Calculated properties

- Ru2ZnSi (space group Cmcm): r²SCAN electric field gradient Vzz at Ru 1.65 ×10²¹ V/m², Ru-site field-gradient asymmetry parameter 0.83, unsigned quadrupole coupling constant (QCC) of Ru 18.4 MHz, highest nuclear quadrupole resonance frequency of ruthenium 5.00 MHz, electric field gradient Vzz at Zn -2.55 ×10²¹ V/m², Zn-site field-gradient asymmetry parameter 0.08
- Ba₅BiSbO₂ (space group P4/mmm, No. 123): r2SCAN+rVV10 electric field gradient Vzz at Bi 8.04 ×10²¹ V/m², Bi-site field-gradient asymmetry parameter 0.00, unsigned quadrupole coupling constant (QCC) of Bi 82.1 MHz, highest nuclear quadrupole resonance frequency of bismuth 13.7 MHz, electric field gradient Vzz at Sb 5.99 ×10²¹ V/m², Sb-site field-gradient asymmetry parameter 0.00
- Mg2PdPt3Si4 (space group P-4m2): r²SCAN electric field gradient Vzz at Mg 0.56 ×10²¹ V/m², Mg-site field-gradient asymmetry parameter 0.00, unsigned quadrupole coupling constant (QCC) of Mg 2.69 MHz, highest nuclear quadrupole resonance frequency of magnesium 0.807 MHz, electric field gradient Vzz at Pd 2.50 ×10²¹ V/m², Pd-site field-gradient asymmetry parameter 0.00
- SrAl₂Cl₈ (space group I4₁/acd, No. 142): r2SCAN+rVV10 electric field gradient Vzz at Sr -1.17 ×10²¹ V/m², Sr-site field-gradient asymmetry parameter 0.07, unsigned quadrupole coupling constant (QCC) of Sr 8.60 MHz, highest nuclear quadrupole resonance frequency of strontium 1.43 MHz, electric field gradient Vzz at Al -0.82 ×10²¹ V/m², Al-site field-gradient asymmetry parameter 0.08
- CN (space group Pnnm): r²SCAN electric field gradient Vzz at C -2.09 ×10²¹ V/m², C-site field-gradient asymmetry parameter 0.53, electric field gradient Vzz at N -14.2 ×10²¹ V/m², N-site field-gradient asymmetry parameter 0.02, unsigned quadrupole coupling constant (QCC) of N 7.00 MHz, highest nuclear quadrupole resonance frequency of nitrogen 5.28 MHz
- double perovskite Y₂CoMnO₆: r2SCAN+U electric field gradient Vzz at Y -7.26 ×10²¹ V/m², Y-site field-gradient asymmetry parameter 0.39, electric field gradient Vzz at Co 10.8 ×10²¹ V/m², Co-site field-gradient asymmetry parameter 0.30, unsigned quadrupole coupling constant (QCC) of Co 110 MHz, highest nuclear quadrupole resonance frequency of cobalt 23.3 MHz
- Sr₄AuO₆ (space group R3̄c, No. 167): r²SCAN electric field gradient Vzz at O 13.2 ×10²¹ V/m², O-site field-gradient asymmetry parameter 0.14, unsigned quadrupole coupling constant (QCC) of O 8.15 MHz, highest nuclear quadrupole resonance frequency of oxygen 2.44 MHz
- TlPuBr₆ (space group R3̄, No. 148): r2SCAN+rVV10 electric field gradient Vzz at Tl -4.86 ×10²¹ V/m², Tl-site field-gradient asymmetry parameter 0.01, electric field gradient Vzz at Br 17.4 ×10²¹ V/m², Br-site field-gradient asymmetry parameter 0.36, unsigned quadrupole coupling constant (QCC) of Br 130 MHz, highest nuclear quadrupole resonance frequency of bromine 66.5 MHz
- Sr2LaIrO6 (space group P21/c): r²SCAN electric field gradient Vzz at Sr -4.71 ×10²¹ V/m², Sr-site field-gradient asymmetry parameter 0.19, unsigned quadrupole coupling constant (QCC) of Sr 34.7 MHz, highest nuclear quadrupole resonance frequency of strontium 5.77 MHz, electric field gradient Vzz at La 2.67 ×10²¹ V/m², La-site field-gradient asymmetry parameter 0.48
- C6H16F2N2O6SU (space group P-1): r2SCAN+rVV10 electric field gradient Vzz at U 98.4 ×10²¹ V/m², U-site field-gradient asymmetry parameter 0.25, electric field gradient Vzz at S -2.84 ×10²¹ V/m², S-site field-gradient asymmetry parameter 0.59, unsigned quadrupole coupling constant (QCC) of S 4.76 MHz, highest nuclear quadrupole resonance frequency of sulfur 2.51 MHz
- BaSrZnF₆ (space group P3̄1c, No. 163): r²SCAN electric field gradient Vzz at F 4.85 ×10²¹ V/m², F-site field-gradient asymmetry parameter 0.26
- K2SiN2 (space group Ibam): r²SCAN electric field gradient Vzz at N 1.89 ×10²¹ V/m², N-site field-gradient asymmetry parameter 0.44, unsigned quadrupole coupling constant (QCC) of N 0.933 MHz, highest nuclear quadrupole resonance frequency of nitrogen 0.803 MHz
- C₁₄H₁₆CdI₂N₄O₂ (space group C2/c, No. 15): r2SCAN+rVV10 electric field gradient Vzz at I 36.6 ×10²¹ V/m², I-site field-gradient asymmetry parameter 0.16, unsigned quadrupole coupling constant (QCC) of I 608 MHz, highest nuclear quadrupole resonance frequency of iodine 182 MHz
- CaRhIrGa2 (space group I-4m2): r²SCAN electric field gradient Vzz at Ca -3.27 ×10²¹ V/m², Ca-site field-gradient asymmetry parameter 0.00, unsigned quadrupole coupling constant (QCC) of Ca 3.23 MHz, highest nuclear quadrupole resonance frequency of calcium 0.692 MHz, electric field gradient Vzz at Rh 7.29 ×10²¹ V/m², Rh-site field-gradient asymmetry parameter 0.00
- La2Pt3Ga4Al (space group P-4m2): r²SCAN electric field gradient Vzz at La 7.45 ×10²¹ V/m², La-site field-gradient asymmetry parameter 0.23, unsigned quadrupole coupling constant (QCC) of La 37.1 MHz, highest nuclear quadrupole resonance frequency of lanthanum 7.91 MHz, electric field gradient Vzz at Al -1.80 ×10²¹ V/m², Al-site field-gradient asymmetry parameter 0.00
- NiPt₆Zn (space group P4/mmm, No. 123): r²SCAN electric field gradient Vzz at Ni 4.48 ×10²¹ V/m², Ni-site field-gradient asymmetry parameter 0.00, unsigned quadrupole coupling constant (QCC) of Ni 17.6 MHz, highest nuclear quadrupole resonance frequency of nickel 8.78 MHz, electric field gradient Vzz at Zn 0.00 ×10²¹ V/m²
- YRhInGa₄ (space group P4/mmm, No. 123): r²SCAN electric field gradient Vzz at Y -2.61 ×10²¹ V/m², Y-site field-gradient asymmetry parameter 0.00, electric field gradient Vzz at Rh -0.77 ×10²¹ V/m², Rh-site field-gradient asymmetry parameter 0.00, electric field gradient Vzz at In 6.30 ×10²¹ V/m², In-site field-gradient asymmetry parameter 0.00
- Ba₃Al₂Ge₃ (space group Cmcm, No. 63): r²SCAN electric field gradient Vzz at Al 0.82 ×10²¹ V/m², Al-site field-gradient asymmetry parameter 0.25, unsigned quadrupole coupling constant (QCC) of Al 2.92 MHz, highest nuclear quadrupole resonance frequency of aluminum 0.866 MHz
- FrMgCoF₆ (space group Imma, No. 74): r2SCAN+U electric field gradient Vzz at Co 22.0 ×10²¹ V/m², Co-site field-gradient asymmetry parameter 0.37, unsigned quadrupole coupling constant (QCC) of Co 223 MHz, highest nuclear quadrupole resonance frequency of cobalt 47.1 MHz
- Sc5Au4Sn (space group P4/mmm): r²SCAN electric field gradient Vzz at Sn -15.5 ×10²¹ V/m², Sn-site field-gradient asymmetry parameter 0.00
- KPbIF2 (space group Cmcm): r²SCAN electric field gradient Vzz at K 1.38 ×10²¹ V/m², K-site field-gradient asymmetry parameter 0.47, unsigned quadrupole coupling constant (QCC) of K 2.02 MHz, highest nuclear quadrupole resonance frequency of potassium 1.05 MHz, electric field gradient Vzz at Pb 5.34 ×10²¹ V/m², Pb-site field-gradient asymmetry parameter 0.75
- YTe₂ (space group P4/nmm, No. 129): r2SCAN+rVV10 electric field gradient Vzz at Y -2.87 ×10²¹ V/m², Y-site field-gradient asymmetry parameter 0.00
- InHfNbO₆ (space group P3̄1c, No. 163): r²SCAN electric field gradient Vzz at In 1.43 ×10²¹ V/m², In-site field-gradient asymmetry parameter 0.00, unsigned quadrupole coupling constant (QCC) of In 26.7 MHz, highest nuclear quadrupole resonance frequency of indium 4.45 MHz, electric field gradient Vzz at Hf 16.9 ×10²¹ V/m², Hf-site field-gradient asymmetry parameter 0.00
- BaRh₅P₃ (space group Cmcm, No. 63): r²SCAN electric field gradient Vzz at Ba 7.45 ×10²¹ V/m², Ba-site field-gradient asymmetry parameter 0.46, unsigned quadrupole coupling constant (QCC) of Ba 42.5 MHz, highest nuclear quadrupole resonance frequency of barium 22.0 MHz
- YPt₂GaGe (space group P4/nmm, No. 129): r²SCAN electric field gradient Vzz at Y 3.85 ×10²¹ V/m², Y-site field-gradient asymmetry parameter 0.00, electric field gradient Vzz at Ga -2.03 ×10²¹ V/m², Ga-site field-gradient asymmetry parameter 0.00, unsigned quadrupole coupling constant (QCC) of Ga 8.39 MHz, highest nuclear quadrupole resonance frequency of gallium 4.20 MHz
- Ta₃TeI₇ (space group P6₃mc, No. 186): r2SCAN+rVV10 electric field gradient Vzz at Ta -18.0 ×10²¹ V/m², Ta-site field-gradient asymmetry parameter 0.07, unsigned quadrupole coupling constant (QCC) of Ta 1378 MHz, highest nuclear quadrupole resonance frequency of tantalum 295 MHz, electric field gradient Vzz at Te -0.114 ×10²¹ V/m², Te-site field-gradient asymmetry parameter 0.00
- PuHBr₂ (space group P6₃/mmc, No. 194): r2SCAN+rVV10 electric field gradient Vzz at H -0.48 ×10²¹ V/m², H-site field-gradient asymmetry parameter 0.10, unsigned quadrupole coupling constant (QCC) of H 0.033 MHz, highest nuclear quadrupole resonance frequency of hydrogen 0.026 MHz, electric field gradient Vzz at Br 4.42 ×10²¹ V/m², Br-site field-gradient asymmetry parameter 0.14
- K₃Bi₂(PO₄)₃ (space group C2/c, No. 15): r²SCAN electric field gradient Vzz at Bi -17.0 ×10²¹ V/m², Bi-site field-gradient asymmetry parameter 0.47, unsigned quadrupole coupling constant (QCC) of Bi 174 MHz, highest nuclear quadrupole resonance frequency of bismuth 28.5 MHz
- Zr₂Ti (space group Pnma, No. 62): r²SCAN electric field gradient Vzz at Ti 1.48 ×10²¹ V/m², Ti-site field-gradient asymmetry parameter 0.71, unsigned quadrupole coupling constant (QCC) of Ti 8.86 MHz, highest nuclear quadrupole resonance frequency of titanium 1.80 MHz
- TbNi₄As₂ (space group P4₂/mnm, No. 136): r²SCAN electric field gradient Vzz at Ni -1.68 ×10²¹ V/m², Ni-site field-gradient asymmetry parameter 0.06, unsigned quadrupole coupling constant (QCC) of Ni 6.57 MHz, highest nuclear quadrupole resonance frequency of nickel 3.29 MHz, electric field gradient Vzz at As 7.20 ×10²¹ V/m², As-site field-gradient asymmetry parameter 0.79
- Tl2ThI4Br2 (space group C2/m): r2SCAN+rVV10 electric field gradient Vzz at I -7.43 ×10²¹ V/m², I-site field-gradient asymmetry parameter 0.29, unsigned quadrupole coupling constant (QCC) of I 124 MHz, highest nuclear quadrupole resonance frequency of iodine 36.5 MHz, electric field gradient Vzz at Br 2.63 ×10²¹ V/m², Br-site field-gradient asymmetry parameter 0.33
- ZnCl₆ (space group P1̄, No. 2): r2SCAN+rVV10 electric field gradient Vzz at Zn 6.49 ×10²¹ V/m², Zn-site field-gradient asymmetry parameter 0.20, unsigned quadrupole coupling constant (QCC) of Zn 19.2 MHz, highest nuclear quadrupole resonance frequency of zinc 5.70 MHz